Calculated properties

1. Ag1 Al4 (P6$_3$/mmc): r²SCAN+rVV10, from the Fermi surface mean plasma frequency 7.94 eV
2. Au1 N2 Th2 (I4/mmm): r²SCAN, from the Fermi surface mean plasma frequency 3.37 eV